DFT results

[LDA] As4S3Se3 (Cm), 2D form, layer number N = 1: m_h* (harmonic average over directions) = 0.402 m_0
[PBEsol] PbCdSe2 (Pmn21), (100) surface, 8.1 Å film: average nearest-neighbor distance ⟨d_NN⟩ = 2.647 Å, slab thickness d between the centres of the outermost atoms = 7.144 Å, shortest interatomic distance d_min = 2.534 Å